Simulation summary

Q: What does PBEsol give for CrTa$_4$NbGe$_6$ (P2/m)?
A: The longitudinal speed of sound in a polycrystal is 4.547 km/s, the transverse speed of sound in a polycrystal is 2.230 km/s and the elastic Debye temperature is 288.6 K.

Q: What does PBEsol give for Ga$_3$AlNAs$_3$ (Pmm2)?
A: The volume is 19 Å³/atom.

Task: estimate the rev-vdW-DF2 result for C2F6O (P21/m).
Answer: formation energy -1.3 eV/atom

Task: estimate the MACE-MPA-0 (machine-learned potential) result for ZrRuCoAl (F$\bar{4}$3m) (remark: without LO-TO splitting).
Answer: highest zone-center phonon 296 cm-1